Formula; Space group; System; Method; Remark; Result
CuNb4Si; P4/mcc, tetragonal; substitutional silver on the copper site, 1 out of 8; DFT-r2SCAN; -; near-Fermi-level density of states (DOS, window half-width ≈ 0.4 eV) 0.827 states/eV per atom
NbTaW6; Imm2, orthorhombic; -; DFT-HSE06; -; near-Fermi-level density of states (DOS, window half-width ≈ 0.2 eV) 0.299 states/eV per atom
H6LiNa2Rh; Fm-3m, cubic; substitutional magnesium on the lithium site, 1 out of 4; DFT-r2SCAN; doubtful; "total spin magnetic moment of the cell 0.481 μ_B; maximum local spin moment 0.074 μ_B"
W4Mo4SeSTe14; P1; -; M05; -; calculated band-gap energy 1.82 eV
GeGa4Se7; Pc; Cl substituting for Se (site 2 of 7), 1 in 28; DFT-r2SCAN; doubtful; ΔE_sub 1.10 eV
Ag2Al2La; I4/mmm, tetragonal; (100) surface, 9.0 Å thin film; DFT-HSE06; -; near-Fermi-level density of states (DOS, window half-width ≈ 0.2 eV) 0.556 states/eV per atom
In4Ga2P3As3; P-4m2; neutral As-on-In antisite (site 1 of 2), 24-atom cell; DFT-HSE06; -; "calculated largest eigenvalue gap in the neighborhood of the Fermi level 0.573 eV; calculated ε(lowest unoccupied) − ε(highest occupied) 0.573 eV"
AlFe; Pm-3m, cubic; substitutional mercury on the aluminum site, x_Hg = 25%; BLYP; doubtful: the result may owe much to the strain of another method's geometry; "near-Fermi-level density of states (DOS, window half-width ≈ 0.4 eV) 1.304 states/eV per atom; spin polarization near the Fermi level -55.13 %; total spin magnetic moment of the cell 6.357 μ_B; maximum local spin moment 1.729 μ_B"
Co3IrTe8; C2/m, monoclinic; 2D form, 1 monolayer; r²SCAN+rVV10; -; formation energy -0.03 eV/atom
AlB3N4; P-43m, cubic; neutral boron vacancy, 32-atom cell, chemical potentials of the pure elements; N12; -; ΔEf 6.83 eV
NbW4Zr; F-43m, cubic; substitutional scandium on the zirconium site, 1 out of 4; DFT-r2SCAN; -; "cell length a 7.547 Å; mean distance between the dopant and its 16 nearest neighbours 3.156 Å; volume change per atom -0.247 %"
Co2Fe6N; I4/mmm, tetragonal; (101) surface, 16.5 Å thin film; DFT-HSE06; -; calculated band-gap energy 0.00 eV
AlIn4P4Sb; Imm2, orthorhombic; neutral antisite antimony on the phosphorus sublattice (site 4 of 4), 30-atom simulation cell; DFT-r2SCAN; -; "avg. 1NN radial relaxation around the defect (+ outward, − inward) 0.189 Å; largest displacement of a host atom 0.198 Å"
Y3PdCu2; P4/mmm; -; DFT-HSE06; -; calculated band-gap energy 0.00 eV
GeSSnTe; Pm, monoclinic; neutral antisite sulfur on the tellurium sublattice, 32-atom simulation cell; DFT-PBEsol; -; calculated ε(lowest unoccupied) − ε(highest occupied) 0.067 eV
Cs2HgK2Sb2; R-3m, rhombohedral; (11-20) surface, 12.2 Å thin film; HISS; -; calculated band-gap energy 1.22 eV
NbPd; -; (100) film, about 9 Å thick (on the ordered crystal's own axes); DFT (LDA); -; near-Fermi-level density of states (DOS, window half-width ≈ 0.2 eV) 1.043 states/eV per atom
HfTaNiSi2; C2/m; (010) surface, 5.7 Å film; DFT (LDA); -; near-Fermi-level density of states (DOS, window half-width ≈ 0.2 eV) 0.840 states/eV per atom
Sb2Se4V; P-1, triclinic; substitutional titanium on the vanadium site (site 1 of 2), 1 out of 4; r²SCAN+rVV10; doubtful: it includes the strain energy of another functional's geometry; ΔE_sub -0.24 eV
Hf4N2Si; Cmcm, orthorhombic; neutral silicon vacancy, 42-atom simulation cell; DFT-r2SCAN; -; "avg. 1NN radial relaxation around the defect (+ outward, − inward) -0.079 Å; largest displacement of a host atom 0.166 Å"
C4Ge2Hf7TiZn2; P3m1, trigonal; middle dopant–dopant configuration; PET-MAD-S 1.6 (machine-learned potential); -; energy change ΔE on forming the pair from isolated defects -0.062 eV
BaO3Pd; C2/m, monoclinic; (010) surface, 8.4 Å thin film; DFT-HSE06; -; ionization energy 6.09 eV
AsIn4NP2; Amm2, orthorhombic; neutral antisite phosphorus on the nitrogen sublattice, 32-atom cell, chemical potentials of the pure elements; PBEsol+D3(BJ); doubtful: it includes the strain energy of another functional's geometry; ΔEf -1.13 eV
Ag4HfMg5; P4/mmm, tetragonal; (110) surface, 8.9 Å thin film; r²SCAN+SOC; doubtful: it includes the strain energy of another functional's geometry; γ_surf 1.07 J m⁻²